Simulation summary

crystal, space group, system, theory, remark, result
"silicon nitride Si-N scission by OH⁻ with N(CH3)4⁺ (aqueous, cluster model Si(NHSiH3)2(OH)-NHSiH3)", -, "3 extra explicit H2O, [preassociated etchant] = 1 M, associative mechanism", LC-ωPBE-D3(BJ)/SMD//B3LYP-D4, this method missed its lab check; ωB97M-V's Si-N barriers are far below those from measured etch rates, Gibbs energy of activation at 25 °C taken as the largest increase from the reactants or any preceding minimum 60.6 kJ/mol; per-bond log10 TST rate (rate in s⁻¹) for 1 M preassociated etchant at T = 25 °C 2.2
S substituting for Si at the metastable form of the coincidence interface of Si-terminated NiSi2(111) with O-terminated α-quartz SiO2(0001), -, "substituting for Si 0.8 Å from the interface plane, one solute atom per 0.88 nm², matched at 7:4 surface cells, rotated by 19.1°, SiO2 strained by 2.4% and 2.4%", r2SCAN, "not checked against measurements; an idealized interface, with no sites tried inside the SiO2; the partner has distorted; the clean interface may be only metastable; the two sides sheared, so it depends on the coverage; the solute relaxes over 1 Å off that site", segregation energy relative to a substitutional site in bulk NiSi2 (negative = favorable segregation) -1.13 eV
amorphous Ga2O3 with an O vacancy, -, "number of atoms: 180, sample index: 7, Fermi level: CBM, reference: ½O2", DD-PBE0, a learned potential made the glass; not checked against measurements, "defect formation energy at the lowest-energy site, q = +2 4.47 eV"
"H-covered Si(110) surface, apart from the reacting sites", -, "reaction GeH4(g) → GeH3* + H* (dissociative adsorption) at two top atoms that surface each other across a trough (bare Si and bare Si), slab model with a 1.25 nm² lateral cell", RPBE//r2SCAN+rVV10, not checked against measurements, "adsorption energy prior to reaction, negative for binding 0.25 eV; energy of reaction, from isolated reactants to product -1.97 eV"
3R-MoS2, R3m, Zr on Mo's site, r2SCAN+rVV10, -, "net atomic charge of Zr from Bader analysis, defect charge state -1 1.88 e; net atomic charge of Zr from Bader analysis, defect charge state -2 1.85 e"
AlClI2_ads → AlClI_ads + I_ads on aluminum-terminated theta-phase CuAl2(001), -, -, harmonic transition-state theory on RPBE//rev-vdW-DF2, -, "decadic logarithm of the forward rate coefficient in s⁻¹ at 200 °C 10.7; decadic logarithm of the forward rate coefficient in s⁻¹ at 300 °C 11.0; decadic logarithm of the forward rate coefficient in s⁻¹ at 400 °C 11.3; 300 °C reverse rate constant per site at unit coverages, log10(k/s⁻¹) 11.3; log10 of the reaction probability per gas-surface collision at 300 °C 0.0"
gas-phase negative ion formation via e⁻ + MoO2H → MoO2 + H⁻, -, -, B2GP-PLYP-D3(BJ)//ωB97X-D3(BJ), not checked against measurements, thermodynamic threshold (T = 0 K) 2.51 eV
bare non-crystalline InGaZnO4, -, "C atom (bonded to 3 H and N; one of 8 alike) of intact adsorbed Hf(NMe2)4, adsorbed at an areal density of 0.86/nm²", HSE06 ΔSCF on r2SCAN+rVV10 geometries, "its lab check passed, but had no case like this; one small patch, and a learned potential made the glass; partly dissociated, with a bond stretched by over 18%", C 1s XPS peak position on a binding-energy scale zeroed at the adsorbate-free surface's vacuum level and calibrated with one measured line 291.56 eV
1L-WS2 on 2L-MoS2 (AbA BaB AbA stacking), -, "site order bottom to top, uppercase = anion, coherently strained layers", optB86b-vdW, not checked against measurements, VBM energy with the top-side vacuum level set to zero -5.518 eV; conduction band minimum relative to the top vacuum level -4.416 eV
amorphous indium gallium zinc oxide with an atomic ratio of In:Ga:Zn = 3:1:2, -, "O atom (bonded to 3 In and 1 Zn at 1.91 to 2.29 Å), pristine, quenched model 3", r2SCAN, such values missed their lab check; a learned potential made the glass, ¹⁷O C_Q -1.67 MHz; electric field gradient asymmetry parameter 0.62
Cu self-diffusion along the coincidence interface of Cu(111) with two sheets of graphene, -, "supercell with 12:13 surface unit cells, rotation angle 16.1°, in-plane strains in graphene of -1.5% and -1.5%", RPBE+D4, the same calculation in r2SCAN missed its lab check; an idealized interface; its dispersion energy is unsure, energy required to form a Cu self-interstitial 1.38 eV
the gas-phase dissociative ionization e⁻ + Pt(PF3)3 → Pt(PF3)2⁺ + PF3 + 2 e⁻, -, -, r2SCAN-D4//ωB97X-D3(BJ), not checked against measurements, thermodynamic threshold (T = 0 K) 10.20 eV
clean Ru(0001), -, "C atom (in C10H9Ru; bonded to H and 2 C, and to 2 Ru of the surface; one of 2 alike) of reacted RuCp2 (split into C10H9Ru (on Ru) and H (on Ru)), adsorbed at an areal density of 0.99/nm²", PBEsol ΔSCF on r2SCAN+rVV10 geometries, "its lab check passed, but had no case like this; other products may be lower", C 1s core-electron binding energy (CEBE) from EF on a scale anchored to one measured line 284.72 eV
OH⁻-induced splitting of GeH(GeH3)2-SiH3 (SiGe model cluster) at its Ge–Si bond under aqueous conditions, -, "direct mechanism with no adduct intermediate, 3 additional explicit waters, etchant concentration 1 mol/L", PBE0-D3(BJ)/SMD//B3LYP-D4, this method missed its lab check; ωB97M-V's barriers for Ge and SiGe are far above those from measured etch rates, Gibbs energy of activation at 25 °C taken as the largest increase from the reactants or any preceding minimum 125.5 kJ/mol; log10 of the Eyring rate constant per bond (s⁻¹) at 25 °C and 1 M etchant -9.2
"single hydrogen atom at an oxygen vacancy site in amorphous In-Ga-Zn oxide, cation ratio In:Ga:Zn = 4:2:3", -, "charge: -1, H–Zn bond: 1.65 Å, H–Ga bond: 1.85 Å, nearest O to H: 2.50 Å", r2SCAN, a learned potential made the glass; this method's wavenumbers just missed their lab check, largest harmonic wavenumber of the hydrogen vibrations 1487 cm⁻¹; Bader net charge on hydrogen -0.48 e
a-Si3N4 with 4.3 NH2/nm² and 4.3 NH/nm², -, "tricarbonyl(trimethylenemethane)ruthenium adsorbed on a full inhibitor layer of pivalic acid (bound by tBuCOOH + NH2* → C5H9O2* + NH3; 3.4 per nm²), less one molecule per cell,, lateral cell area 1.16 nm², under 10 Pa of gas", transition-state theory on rev-vdW-DF2//r2SCAN+rVV10, not checked against measurements; one patch of a glass that a learned potential made; the slab has a lower form; with estimated vibrations, "log10 θ_mol,eq (fractional, non-reactive) at 250 °C -8.4"
gas-phase dissociative ionization e⁻ + InMe(NH2) → InMe + NH2⁺ + 2 e⁻, -, -, PBE0-D3(BJ)//ωB97X-D3(BJ), not checked against measurements, thermodynamic threshold (T = 0 K) 12.72 eV
gas-phase silylation TS for SiH2I2 + Si2H6 → SiH3SiHI2 + SiH4, -, singlet reaction channel, ωB97X-D3(BJ), -, d(Si–H) of the breaking bond 1.59 Å; Mayer bond order for the Si-H bond being cleaved 0.54; interatomic distance of the Si–Si bond undergoing cleavage 2.54 Å; Mayer bond order of the breaking Si-Si bond 0.52; forming Si-Si bond distance 2.63 Å; Mayer bond order for the newly forming silicon–silicon bond 0.47
isolated K adatom on an unsupported GaS monolayer, -, -, rev-vdW-DF2, a carrier spreads over the cell; not checked against measurements, binding energy of the free neutral atom to the sheet (positive if bound) 1.35 eV
cubic diamond (carbon), -, "point defect Ba(C), with 1 × 10²⁰ cm⁻³ of charge-neutral defects", HSE06 (partly with r2SCAN force constants) + T-matrix and Boltzmann transport, "the same calculation in r2SCAN missed its lab check; from a small supercell, whose images affect the defect strongly", mean rate of pure mass-difference scattering of phonons by defects at 4 THz 9.0 ns⁻¹; mean rate of pure mass-difference scattering of phonons by defects at 6 THz 220 ns⁻¹; mean rate of pure mass-difference scattering of phonons by defects at 8 THz 740 ns⁻¹; mean rate of pure mass-difference scattering of phonons by defects at 12 THz 96 ns⁻¹; mean rate of pure mass-difference scattering of phonons by defects at 16 THz 59 ns⁻¹; mean rate of pure mass-difference scattering of phonons by defects at 24 THz 75 ns⁻¹
"adsorption system of SiH3(OH) on hydroxylated Al2O3(0001) (α phase), 15.3 bridging OH nm^-2", -, associative (non-dissociative) adsorption at 0.73 nm⁻², rev-vdW-DF2//r2SCAN+rVV10, not checked against measurements, "energy of adsorption, negative when adsorption is favorable -0.79 eV"
diamond-cubic germanium, Fd-3m, "point defect H(i), N_defect = 1e20 cm^-3, charge state +1, free-carrier scattering omitted", HSE06 (partly with r2SCAN force constants) + T-matrix and Boltzmann transport, "the same calculation in r2SCAN missed its lab check on dopants that give free carriers; rough, as an atom is too loosely held to be harmonic", "average phonon-defect relaxation rate 1/τ at 0.5 THz, force-constant change only 0.0032 ns⁻¹; average phonon-defect relaxation rate 1/τ at 1 THz, force-constant change only 0.054 ns⁻¹; average phonon-defect relaxation rate 1/τ at 1.5 THz, force-constant change only 0.71 ns⁻¹; average phonon-defect relaxation rate 1/τ at 2 THz, force-constant change only 39 ns⁻¹; average phonon-defect relaxation rate 1/τ at 3 THz, force-constant change only 13 ns⁻¹; average phonon-defect relaxation rate 1/τ at 4 THz, force-constant change only 4.4 ns⁻¹"
CCH2CH2CCCHCHC adsorbed on Ir(111) precovered with 5.8 O per nm², -, 1.03 nm² cell, r2SCAN+rVV10//rev-vdW-DF2, "the same calculation in rev-vdW-DF2 missed its lab check on clean surfaces; the layer rearranges into a higher form than its reference, and a lower one may exist", formation energy with CH4(g) and H2(g) as reference states 9.12 eV; adsorption energy penalty vs. the clean surface (positive = weaker binding) 1.62 eV
the gas-phase reaction AsMe2(NHtBu) → AsMe2 + NHtBu, -, -, r2SCAN-D4//PBE0-D3(BJ), not checked against measurements, BDE at 298 K 242.6 kJ/mol
ZB indium phosphide, -, point defect Pt(In), DD-RSH-CAM, a charge may not be stable, lowest thermodynamically stable charge state -2 e
tetragonal dimolybdenum nitride, I41/amd, "Mn diffusion by exchange with a vacancy, on the Mo sublattice, in a pair with one Mo vacancy", optB86b-vdW on r2SCAN geometries, "not checked against measurements; the host's order may not be its lowest; the perfect host can distort, which makes this less sure; may not be converged with the cell's size", solute–vacancy binding energy (positive = attractive) -0.19 eV
"anatase TiO2:Zn,Sb (1 Zn and 2 Sb at Ti sites, 8-formula-unit cell)", -, "minimum-energy configuration among those examined, symmetry P2, at zero applied stress", HSE06 on r2SCAN+rVV10 geometries, not checked against measurements, calculated band gap Eg 3.8 eV
gaseous GaH2(NEtMe), -, name: (ethylmethylamido)dihydridogallium, ωB97X-D3(BJ), -, ZPE 3.402 eV
bare C54-phase TiSi2(001), -, "reaction [C2H3O2]* + Hf(NMe2)4 → NMe2* + [C2H3O2]Hf(NMe2)3* (Hf(NMe2)4 = tetrakis(dimethylamido)hafnium) at a full inhibitor layer of acetic acid (bound by AcOH → C2H3O2* + H*; 3.2 per nm²), lateral cell area 1.57 nm², under 10 Pa of gas", transition-state theory on optB88-vdW//r2SCAN+rVV10, "not checked against measurements; from a constrained structure, not a true saddle; the product can fall back, so it assumes a further step that takes 1 s; the slab has a lower form; with estimated vibrations", "log10 of the net turnover frequency in s⁻¹ at 150 °C, neglecting competing reactions -14.6; log10 of the net turnover frequency in s⁻¹ at 250 °C, neglecting competing reactions -15.7; log10 of the net turnover frequency in s⁻¹ at 350 °C, neglecting competing reactions -16.4"
SiCl2N(CH3)2(a) → SiClN(CH3)2(a) + Cl(a) on the Si-terminated (111) face of CoSi2, -, -, r2SCAN+rVV10//rev-vdW-DF2, the same calculation in rev-vdW-DF2 missed its lab check, transition-state energy relative to the adsorbed reactant 0.57 eV
dissociation step *CHCHC → *CHC + *CH on the (0001) facet of Co, -, -, rev-vdW-DF2, "the barrier may be too low, as DFT didn't follow the whole path", length of the breaking C-C bond at the TS 2.00 Å; magnitude of the TS imaginary frequency with the slab atoms held fixed 117 cm⁻¹; net Bader charge of the adsorbate at the transition state -1.15 e; zero-point energy correction to the forward activation energy -0.07 eV
a free-standing (011) film of 5 cation layers cut from polar orthorhombic (Pca21) HfO2, -, "polar axis c, bare", r2SCAN+rVV10, not checked against measurements, "layer-averaged cation Bader charge (cation layer 1, numbered from the positive face of the polarisation) 2.57 e; layer-averaged cation Bader charge (cation layer 2, numbered from the positive face of the polarisation) 2.66 e; layer-averaged cation Bader charge (cation layer 3, numbered from the positive face of the polarisation) 2.64 e; layer-averaged cation Bader charge (cation layer 4, numbered from the positive face of the polarisation) 2.65 e; layer-averaged cation Bader charge (cation layer 5, numbered from the positive face of the polarisation) 2.61 e"